Computed values

Ni3RhSi2 (space group Pmc21), (010) surface by the study of adsorption in the RPA (on RPBE's orbitals and structures) => RPA energy of atop CO relative to its most stable non-atop site -0.07 eV, RPA energy of H at the top site relative to its most stable non-top site 0.25 eV
CaZrNi2As2 (calcium zirconium nickel arsenide) (space group P-3m1) by r²SCAN => direction-averaged CLTE at 300 K (full QHA with r2SCAN) 11.6 ppm/K, absolute ratio of negative- to positive-Grüneisen mode contributions to thermal expansion at 300 K, calculated with r²SCAN 0.00 %
TaW3 (space group Fm-3m), interstitial S by r²SCAN => V(host + one S atom) − V(host) 20.0 Å³, change in total magnetic moment of the cell on adding one S atom 0.00 Bohr magnetons
Y5Nb2O12 (yttrium niobium oxide) (space group C2/m), (11-2) facet by r²SCAN => E_vac − E_VBM 3.49 eV
spinel CoCr2O4 (space group Fd-3m), (100) surface by r2SCAN+U (remark: may be polar) => surface energy σ 1.96 J m⁻²
Nb2BS (space group P63/mmc) by r²SCAN => volume 14.2 Å³ per atom
Dy2HfO5 (dysprosium hafnium oxide) (space group P-1) by r²SCAN => shear modulus 80 GPa, Young's modulus (Y) 207 GPa
t-ZrO2 (001) by r²SCAN (remark: with the H2O split) => adsorption energy of H2O at a cation site -1.53 eV, adsorption energy difference (H2O minus NH3) at a metal or metalloid cation site -0.52 eV
witherite (BaCO3) (space group Pnma) by an optimally tuned hybrid with spin-orbit coupling => calculated energy band gap 8.17 eV
Y-Ni-Bi compound Y4Ni3Bi8 (space group P-42m), (100) facet, no spin by r2SCAN+rVV10 => E_vac − EF 4.17 eV
Li2AgF4 (lithium silver fluoride) (space group P21/c) by r²SCAN (remark: the magnetic order is undecided) => maximum on-site magnetic moment 0.56 Bohr magnetons, magnetization 0.16 T, FM stabilisation energy against the most favourable competing order -1 meV per magnetic atom
Pd3Cd (space group I4/mmm) by r²SCAN => total magnetic moment per atom 0.00 μB/atom